| Formula | Symmetry | System | Functional | Result |
|---|---|---|---|---|
| Cs2PbCdCl6 | P4/mmm | - | DFT-PBEsol | unit cell dimension a 5.474 Å; c 10.69 Å; D_calc 4.138 g/cm^3; mean distance to the closest neighbouring atom 2.859 Å; smallest first-neighbour distance of chlorine 2.507 Å; longest Cl bond length in the first coordination shell 2.737 Å |
| WMoRu6 | P-6m2, hexagonal | (0001) in-plane biaxial strain of +1% | DFT-PBEsol | unit cell dimension a 5.493 Å; c 4.291 Å; D_calc 13.12 g/cm^3; mean distance to the closest neighbouring atom 2.667 Å; smallest first-neighbour distance of tungsten 2.670 Å; longest W bond length in the first coordination shell 2.747 Å |
| SnGe7 | I-42m, tetragonal | - | DFT-PBE | unit cell dimension a 5.879 Å; c 11.74 Å; D_calc 5.132 g/cm^3; mean distance to the closest neighbouring atom 2.520 Å |
| Zr2NbN3 | Immm, orthorhombic | (001) in-plane biaxial strain of +2.4% | DFT-PBE | unit cell dimension a 3.280 Å; b 4.639 Å; c 9.466 Å; D_calc 7.317 g/cm^3; mean distance to the closest neighbouring atom 2.271 Å; smallest first-neighbour distance of niobium 2.278 Å |